[DFT-r2SCAN] TiSi2 in No. 63, interstitial Cr (Cr_{i}) diffusion, axes a < c < b: QTAIM charge of Cr in the ground-state configuration = -0.47 e, magnetic moment of Cr in the lowest-energy state = 0 Bohr magnetons, ΔV_rel (ground state) = 20.8 Å³, closest Cr-Si contact in the lowest-energy structure = 2.17 Å, closest Cr-Ti contact in the lowest-energy structure = 2.59 Å